With hybrid DFT (HSE06), we obtain for tetragonal Zr4CN [I-4m2] a density of states within about 0.2 eV of the Fermi energy of 0.337 states/eV per atom.

Calculations on Mn5Fe [Cmmm] with DFT (r2SCAN) (remark: doubtful) yield a density of states within about 0.2 eV of the Fermi energy of 0.539 states/eV per atom, a spin polarization near E_F of 16.75 % and a maximum local spin moment of 3.573 μB.

Calculations on orthorhombic WMo [Cmmm] with DFT (PBEsol) yield a density of states within about 0.2 eV of the Fermi energy of 0.546 states/eV per atom, an average Fermi velocity of 7.741 10⁵ m/s, a Drude plasma energy ħω_p averaged over directions of 8.136 eV and a ⟨ρλ⟩ (orientational average) of 6.902 10⁻¹⁶ Ω m².

With AM05, we obtain for tetragonal ZrZn2Si [P4/mmm] (keeping the TiZn2Si lattice) a density of states within about 0.2 eV of the Fermi energy of 0.221 states/eV per atom and an average Fermi velocity of 8.848 10⁵ m/s.

With hybrid DFT (HSE06), we obtain for tetragonal Co2FeGa [P4/mmm] a density of states within about 0.2 eV of the Fermi energy of 0.302 states/eV per atom, a spin polarization near E_F of -25.84 %, a Hill-averaged shear modulus G_H of 91.75 GPa, an E_Hill of 219.3 GPa, an elastic modulus C11 of 269.8 GPa and an elastic modulus C12 of 14.22 GPa.

Calculations on rhombohedral Zr3N2 [R-3m] (3 GPa) with hybrid DFT (HSE06) (remark: doubtful: the average over energy may be far from the value at the Fermi level itself, and can even change the other way) yield a density of states within about 0.2 eV of the Fermi energy of 0.294 states/eV per atom.

Calculations on trigonal NbWSSe3 [P3m1] (under biaxial strain of +1.6% in the (0001) plane, other dimensions fixed) with r2SCAN+rVV10 yield a density of states within about 0.2 eV of the Fermi energy of 0.520 states/eV per atom.

Calculations on trigonal In7Zn2 [P-31m] with MS-PBEl (remark: doubtful) yield a density of states within about 0.2 eV of the Fermi energy of 0.337 states/eV per atom.

With r2SCAN+SOC, we obtain for tetragonal HgCu4 [I4/m] (uniaxial strain ∥ [110]: +1%) a density of states within about 0.2 eV of the Fermi energy of 0.275 states/eV per atom.

With DFT (PBEsol), we obtain for YC [R-3m] (on the lattice of YB) a density of states within about 0.2 eV of the Fermi energy of 0.491 states/eV per atom, an average Fermi velocity of 4.741 10⁵ m/s, a Drude plasma energy ħω_p averaged over directions of 4.977 eV, a ħω_p,ab of 5.940 eV, an unscreened plasma frequency along c of 1.936 eV and a ⟨ρλ⟩ (orientational average) of 12.31 10⁻¹⁶ Ω m².

With DFT (PBEsol), we obtain for cubic La7Tl [Fm-3m] a density of states within about 0.2 eV of the Fermi energy of 1.248 states/eV per atom.

Calculations on tetragonal BaAl2PtSi [I4mm] (keeping the BaMg2PtSi lattice) with DFT (r2SCAN) yield a density of states within about 0.2 eV of the Fermi energy of 0.440 states/eV per atom, a Drude plasma energy ħω_p averaged over directions of 4.487 eV, a ħω_p,ab of 4.823 eV, an unscreened plasma frequency along c of 3.727 eV, a ⟨ρλ⟩ (orientational average) of 15.89 10⁻¹⁶ Ω m² and a ρλ perpendicular to the c-axis of 13.67 10⁻¹⁶ Ω m².

Calculations on tetragonal TiIrCu [I4mm] (keeping the TiNiCu lattice) with DFT (PBEsol) yield a density of states within about 0.2 eV of the Fermi energy of 0.300 states/eV per atom, an average Fermi velocity of 2.873 10⁵ m/s, a Drude plasma energy ħω_p averaged over directions of 2.508 eV, a ħω_p,ab of 2.756 eV, an unscreened plasma frequency along c of 1.916 eV and a ⟨ρλ⟩ (orientational average) of 33.85 10⁻¹⁶ Ω m².

Calculations on orthorhombic Ti2Hf2CN3 [Imm2] (keeping the Ti2Nb2CN3 lattice) with hybrid DFT (HSE06) yield a density of states within about 0.2 eV of the Fermi energy of 0.247 states/eV per atom.

With SCAN, we obtain for CsCl-type PdCu (biaxially strained by -1.5% in the (111) plane) a density of states within about 0.2 eV of the Fermi energy of 0.835 states/eV per atom, an average Fermi velocity of 3.451 10⁵ m/s, an energy difference ΔE with respect to the unstrained lattice of 8.056 meV atom⁻¹ and an average of the two in-plane principal stresses (tension taken as positive) of -5.835 GPa.

Calculations on orthorhombic CaPtPb2O6 [Cmmm] (under uniaxial strain of +4.5% in the [100] direction, other dimensions fixed) with DFT-LDA (remark: doubtful: the average over energy may be far from the value at the Fermi level itself, and can even change the other way) yield a density of states within about 0.2 eV of the Fermi energy of 0.345 states/eV per atom.

Calculations on tetragonal Nb5Mo3 [P4/mmm] (1.5 GPa) with DFT (r2SCAN) yield a density of states within about 0.2 eV of the Fermi energy of 0.751 states/eV per atom.

With DFT-LDA, we obtain for ZrMo2CN2 [I4mm] a density of states within about 0.2 eV of the Fermi energy of 0.423 states/eV per atom.

Calculations on orthorhombic W2SiGe [Cmmm] with HSE12 yield a density of states within about 0.2 eV of the Fermi energy of 0.503 states/eV per atom and an average Fermi velocity of 8.552 10⁵ m/s.

With OFR2, we obtain for hexagonal HfPdZn4 [P6/mmm] a density of states within about 0.2 eV of the Fermi energy of 0.285 states/eV per atom.

Calculations on tetragonal Ga2AsSb [P4/nmm] (keeping the In2AsSb lattice) with hybrid DFT (HSE06) yield a density of states within about 0.2 eV of the Fermi energy of 0.320 states/eV per atom.

Calculations on orthorhombic V5In [Cmmm] (keeping the V5Al lattice) with TM yield a density of states within about 0.2 eV of the Fermi energy of 0.793 states/eV per atom.

With rSCAN, we obtain for cubic TiRuCoGa [F-43m] a density of states within about 0.2 eV of the Fermi energy of 0.117 states/eV per atom.

Calculations on tetragonal MnFe2Ni [I4/mmm] (biaxially strained by +2% in the (001) plane) with PBEsol+SOC (remark: doubtful) yield a density of states within about 0.2 eV of the Fermi energy of 1.046 states/eV per atom, a maximum local spin moment of 2.306 μB and a largest single-atom μ_orb (magnitude) of 0.051 μB.